compound  symmetry  functional  result
ZnPd5As  P4/mmm  r2SCAN  elastic tensor component C11 221 GPa; elastic tensor component C12 136 GPa; elastic tensor component C13 137 GPa; elastic tensor component C33 217 GPa; elastic tensor component C44 69.2 GPa; elastic tensor component C66 74.4 GPa
Os2PrSi2  I4/mmm  r2SCAN  elastic tensor component C11 290 GPa; elastic tensor component C12 97.0 GPa; elastic tensor component C13 97.0 GPa; elastic tensor component C33 208 GPa; elastic tensor component C44 96.0 GPa; elastic tensor component C66 118 GPa
Y2PtSn  P21/m  r2SCAN  elastic tensor component C46 -2.1 GPa
Ga9Mn2Y3  Immm  r2SCAN  elastic tensor component C11 169 GPa; elastic tensor component C12 68.3 GPa; elastic tensor component C13 44.5 GPa; elastic tensor component C22 133 GPa; elastic tensor component C23 48.6 GPa; elastic tensor component C33 141 GPa
Al5AuPtBa  Imm2  r2SCAN  elastic tensor component C11 159 GPa; elastic tensor component C12 59.3 GPa; elastic tensor component C13 35.7 GPa; elastic tensor component C22 162 GPa; elastic tensor component C23 42.2 GPa; elastic tensor component C33 136 GPa
ThCl4  I4_1/a  r2SCAN+rVV10  elastic tensor component C16 5.6 GPa
CoP2F12  P-1  r2SCAN+U+rVV10  elastic tensor component C44 21.1 GPa; elastic tensor component C55 18.0 GPa; elastic tensor component C66 20.2 GPa; elastic tensor component C14 -3.9 GPa; elastic tensor component C15 -1.3 GPa; elastic tensor component C16 -3.4 GPa
C12H12F4O8Zn  P-1  r2SCAN+rVV10  elastic tensor component C24 -2.9 GPa; elastic tensor component C25 1.7 GPa; elastic tensor component C26 -4.8 GPa; elastic tensor component C34 9.0 GPa; elastic tensor component C35 -12.9 GPa; elastic tensor component C36 -9.5 GPa
PtZrMg2  F-43m  r2SCAN  elastic tensor component C11 150 GPa; elastic tensor component C12 90.4 GPa; elastic tensor component C44 84.4 GPa
C10H14CoN8O2  P-1  r2SCAN+rVV10  elastic tensor component C24 2.9 GPa; elastic tensor component C25 -4.7 GPa; elastic tensor component C26 -10.3 GPa; elastic tensor component C34 1.7 GPa; elastic tensor component C35 1.4 GPa; elastic tensor component C36 -2.4 GPa
Zn3PtMg  P2_1/m  r2SCAN  elastic tensor component C11 165 GPa; elastic tensor component C12 59.0 GPa; elastic tensor component C13 76.8 GPa; elastic tensor component C22 161 GPa; elastic tensor component C23 46.4 GPa; elastic tensor component C33 129 GPa
C13H9CdN5S5  P-1  r2SCAN+rVV10  elastic tensor component C45 2.4 GPa; elastic tensor component C46 0.6 GPa; elastic tensor component C56 0.0 GPa